Formula & Space group & System & Functional & Remark & Result \\
\hline
bare Cu(111) & - & Cl atom (bonded to Ge, and to Cu of the surface; one of 2 alike) of intact adsorbed GeCl2, coverage 1.14 per nm² & r2SCAN ΔSCF on r2SCAN+rVV10 geometries & its lab check passed, but had no case like this; at best metastable, as a reacted form is lower & binding energy of the Cl 2p3/2 photoemission line (zero at the Fermi level, calibrated using one measured line) 198.38 eV \\
Si & - & interstitial Li atom neighboring substitutional Pt, net spin 1 μB at charge 0 and 2 μB at charge -1 & HSE06 & the spin is unsure; such values missed their lab check & Franck–Condon relaxation energy in charge state 0 after a vertical transition from charge state -1 0.11 eV; electron–phonon coupling strength (Huang–Rhys factor) in charge state 0, from the geometry of charge state -1 5.1; effective phonon frequency ħΩ for charge state 0 in the 0/-1 configuration coordinate diagram 21 meV; Franck–Condon relaxation energy in charge state -1 after a vertical transition from charge state 0 0.11 eV; electron–phonon coupling strength (Huang–Rhys factor) in charge state -1, from the geometry of charge state 0 5.3; effective phonon frequency ħΩ for charge state -1 in the 0/-1 configuration coordinate diagram 20 meV \\
one excess Nb atom in hydrogenated a-SiCN at 39 at.% H & - & charge 0, mean over cells' lowest sites & r²SCAN & this method missed its lab check; the glass is a bond-switching model & distance from Nb to its nearest neighbor 1.89 Å \\
zinc-blende BAs & - & C-for-As substitution neighboring a C-for-As substitution, charge 0, Cs symmetry & RPBE at r2SCAN's lattice & the structure may be metastable in r2SCAN; further local modes may be missing & minimum C-B bond distance at the defect in the 64-site cell with one k-point 1.605 Å; ⟨d(C–B)⟩ over 3 neighbours for the defect's C with the longer nearest B separation (64-site supercell, one k-point) 1.625 Å \\
P diffusion into the Si-terminated Mo$_{3}$Si(110) surface & - & 1.5 P atoms/nm², from its most stable site on the surface to that up to 2.15 Å deep & r2SCAN+rVV10 + harmonic transition-state theory on rescaled rev-vdW-DF2 geometries and vibrations & not checked against measurements; the saddle leads to a state with a displaced host atom & log₁₀(k/s⁻¹) at 200 °C -23.3; log₁₀(k/s⁻¹) at 300 °C -17.1; log₁₀(k/s⁻¹) at 400 °C -12.7 \\
InP & - & vacant P site neighboring a N-for-P substitution, charge 0, spin 1/2, about C1 symmetry, nucleus: In with 4 P at 2.56 to 2.57 Å, 4.27 Å from the atom with the most spin & PBEsol on HSE06 geometries & this charge is never the stable one & integrated spin magnetization in the atom's Voronoi volume 0.013 electrons \\
α-Al$_{2}$O$_{3}$ & R-3c & F-for-O substitution neighboring a C-for-Al substitution, charge +1, spin 1/2, about C1 symmetry, nucleus: O with 1 C at 1.39 Å and 3 Al at 1.97 to 2.19 Å, 1.39 Å from the atom with the most spin & r2SCAN on HSE06 geometries & in a test radical the isotropic part was over 25% off the all-electron value & isotropic part of the ¹⁷O hyperfine tensor -21.9 MHz; ¹⁷O anisotropic hfi parameter (A∥ − a)/2 -13.9 MHz \\
the aqueous cleavage of the Si-N bond of Si(NHSiH3)(OH)2-NHSiH3 (a cluster model of silicon nitride) by F⁻ with NH4⁺ & - & 3 further explicit waters, etchant at 1 mol/L, its parts already together, associative path & LC-ωPBE-D3(BJ)/SMD//B3LYP-D4 & this method missed its lab check & relative Gibbs energy of the post-reaction complex (25 °C, separated reactants as zero) -1.6 kJ mol⁻¹ \\
OH-terminated monoclinic ZrO$_{2}$(001) (7.5 bridging OH nm⁻²) & - & band of the skeletal bend at Mo bonded to Cl and five O (mixed with the antisymmetric Zr-O stretch of O bonded to Mo and two Zr; one mode per cell) at the reacting site after the step O-H* + MoO2Cl2 → O-MoO2Cl* + HCl, 1.1 nm² cell & rev-vdW-DF2 & such values missed their lab check in r2SCAN+rVV10; the product may have lower forms; less sure, as it couples to atoms that were held & ν̃_harm 593 1/cm \\
wurtzite GaN alloyed with Zn and Ge at 12.5% and 12.5% of the cation sites, respectively & - & stress-free, one quasi-random Ga36Zn6Ge6N48 cell & r2SCAN+rVV10 & this method missed its lab check & high-frequency relative permittivity ε$_{∞}$ perpendicular to c 5.60; electronic contribution-only relative permittivity ε$_{∞}$,33, 3 ∥ c 5.80 \\
RuAl(110)-supported Zn_3 cluster (bare support) & - & lowest flat-lying form & PBEsol & - & minimum Zn–Zn distance within the cluster 2.95 Å; distance to the nearest surface Ru atom 2.43 Å; net Bader charge of the cluster 0.32 e; sum of the Hirshfeld spin moments of the cluster atoms 0.0 μB; adhesion energy relative to the free cluster frozen in its supported geometry (positive = bound) 6.01 eV \\
amorphous indium-zinc oxide (2:1 In:Zn) & - & O atom (bonded to 4 In at 2.06 to 2.34 Å), defect-free, quenched sample 7 & r2SCAN with semicore states & such values missed their lab check; a learned potential made the glass; the sign means little, as η is near 1 & oxygen-17 quadrupolar coupling C_Q -2.18 MHz \\
amorphous indium-zinc oxide (1:5 In:Zn) & - & O atom (bonded to 1 In and 2 Zn; 2.16 Å from the defect) at an O vacancy (charge +2; the missing O was bonded to 1 In and 3 Zn; nearest metals Zn at 2.0 Å, Zn at 2.2 Å, Zn at 2.5 Å, In at 2.6 Å and In at 3.3 Å) & HSE06 on r2SCAN geometries & such values missed their lab check; a learned potential made the glass & oxygen-17 quadrupolar coupling C_Q 5.57 MHz \\
wurtzite AlN & P63mc & C on N's site next to Y on Al's site, charge 0, spin 1/2, about C3v symmetry, nucleus: C with 3 Al at 1.94 Å and 1 Y at 2.22 Å, part of the defect and with the most spin & HSE06 & - & isotropic ¹³C hyperfine coupling constant 45.6 MHz; ¹³C anisotropic hyperfine parameter b (A∥ = a + 2b) 62.4 MHz; integrated spin magnetization in the atom's Voronoi volume 0.698 electrons; atomic s spin population ρ$_{s}$ (PAW sphere) 0.018 electrons; p-orbital spin population in the atom's PAW sphere 0.352 electrons \\
amorphous Al2O3 on amorphous In3GaZn2O8 & - & O atom (bonded to 3 Al at 1.79 to 1.86 Å; 2.5 Å from the defect's centre; 4.6 Å into the amorphous Al2O3 from the interface) at an O vacancy (charge 0; 3.3 Å into the amorphous Al2O3 from the interface) in a stack & PBEsol ΔSCF on HSE06 geometries & atoms' shifts narrowly missed their lab check; one small model of the interface & E$_{B}$(O 1s, with defect) − E$_{B}$(O 1s, same atom without defect) -0.19 eV; contribution of initial-state effects to the oxygen 1s XPS shift compared with the same atom without the defect 0.28 eV; ΔE$_{B}$^final(O 1s), screening term only, vs. the same atom without the defect -0.47 eV \\
reaction of the HF$_{2}$⁻ anion with Si(OSiH$_{3}$)F$_{2}$–OSiH$_{3}$ (model compound for SiO$_{2}$) that cleaves the Si–O linkage in water & - & 2 further explicit waters, etchant at 1 mol/L, associative path & LC-ωPBE-D3(BJ)/SMD//B3LYP-D4 & this method missed its lab check; the change with temperature is unreliable & log10 of the pseudo-first-order Eyring rate constant per bond in s⁻¹ at 80 °C and 1 mol/L etchant 5.7 \\